Calculated properties

Crystal, Space group, System, Method, Remark, Highest zone-center phonon frequency [cm-1]
tetragonal IrCu, No. 141, -, HSE06 hybrid DFT, without LO-TO splitting, 232
tetragonal HfPd2In, No. 123, -0.8% (001) biaxial strain, r2SCAN meta-GGA, without LO-TO splitting, 162
monoclinic AgCuZn4, No. 12, -, PET-OMAD-S (machine-learned potential), doubtful: it relaxed to a cell whose proportions differ from the given one's by over 8%; without LO-TO splitting, 204
tetragonal Ca4ZnO5, No. 79, -, MACE-MPA-0 (machine-learned potential), without LO-TO splitting, 426
monoclinic Mg2SnHgSe4, No. 12, -, PET-OMat-S+D3(BJ) (machine-learned potential), without LO-TO splitting, 237
triclinic C26H26S2, No. 2, -, rVV10, without LO-TO splitting, 3114
hexagonal TaGeSe2, No. 194, -, DFT (PBEsol), without LO-TO splitting, 287
Ag4CaBi2, C2/m, -, PET-MAD-S 1.6 (machine-learned potential), without LO-TO splitting, 151
monoclinic RuIrCo4, No. 12, -, DFT (PBEsol), without LO-TO splitting, 428
Ag3TlHfS4, P-43m, -, DFT (PBEsol), without LO-TO splitting, 392
BaPb3S4, Cmmm, -, DFT (PBEsol), without LO-TO splitting, 251
tetragonal Sc2HfPd, No. 123, -, DFT (PBEsol), without LO-TO splitting, 246